Simulation summary

crystal & symmetry & method & mean density of states in a window of roughly ±0.4 eV centred on EF [states/eV per atom] \\
\hline
LaYAl2 & I4/mmm & r2SCAN & 0.391 \\